Within PET-MAD-S 1.6+D3(BJ) (machine-learned potential), Mo3S4Se2 (Cm) is found to have a Voigt–Reuss–Hill shear modulus of 34.16 GPa, a Young's modulus (Voigt–Reuss–Hill average) of 82.01 GPa and a Poisson's ratio (Voigt–Reuss–Hill average) of 0.200.
wurtzite aluminium phosphide was studied in r2SCAN+D3(BJ)-ATM, where its Voigt–Reuss–Hill shear modulus equals 50.05 GPa, its Young's modulus (Voigt–Reuss–Hill average) equals 127.2 GPa, its C11 equals 166.5 GPa, its C12 equals 63.76 GPa, its C13 equals 45.82 GPa and its C33 equals 189.2 GPa.